Simulation summary

## BaSrTi₂O₆ [Amm2, #38]
AM05 results
mean atomic volume: 12 Å³/atom

## In3GaN2As2 [Pm]
DFT-PBEsol results
mean In–neighbor distance (2 nearest neighbors): 2.184 Å
mean Ga–neighbor distance (2 nearest neighbors): 2.100 Å

## Ba2ZnTeO6 [Fm-3m], Au substituting for Zn, 1 in 4
DFT-PBE results
remark: doubtful
total magnetization of the cell: 1.074 μ_B
maximum site-projected spin moment: 0.462 μ_B

## anatase-type ZrO2 [I41/amd], (100) surface, 8.1 Å film
rigid-ion Morse (force field) results
surface energy per unit area: 2.0 J/m^2
experiment: ZrO2 (amorphous): mean surface energy = 0.5 J/m² (surface in air, drop solution calorimetry)

## SrHBr (100) [P4/nmm, #129], 6.3 Å thick
DFT (r2SCAN) results
VBM depth below vacuum: 5.5 eV

## ZrTe₂ [P3̄m1, #164], neutral tellurium vacancy, (0001) biaxial strain ε = -0.75%, 27-atom cell, Zr-rich limit
PBE+D3(BJ) results
E_f: 1.5 eV

## TiMo₃CN (100) [Imm2, #44], 6.4 Å thick
DFT-PBE results
calculated energy gap: 0.0 eV

## MoRu (110) [Pm3̄m, #221], 8.8 Å thick
DFT-PBE results
remark: doubtful: the cells may differ in a second way, such as a distortion that only some of them made, so their differences needn't come from the stated change
mean distance to the closest neighbouring atom: 2.692 Å
extent of the slab's atomic coordinates along the surface normal: 7.377 Å
minimum nearest-neighbour distance: 2.689 Å

## ordered Sn₀.₅Si₀.₅O₂ (010) [Cmmm, #65], 6.4 Å thick
CHGNet 0.3.0 (machine-learned potential) results
surface energy per unit area: 0.9 J/m^2

## CoCu₂ (311) [Fm3̄m, #225], 6.6 Å thick
DFT-PBEsol results
surface energy per unit area: -0.3 J/m^2

## YSc (112̄0) [P6̄m2, #187], 13.8 Å thick
PET-OMAD-S (machine-learned potential) results
surface energy per unit area: 1.1 J/m^2

## ordered PdGe₀.₅Si₀.₅ (100) [Pmn2₁, #31], 6.9 Å thick
DFT-PBEsol results
surface energy per unit area: 1.4 J/m^2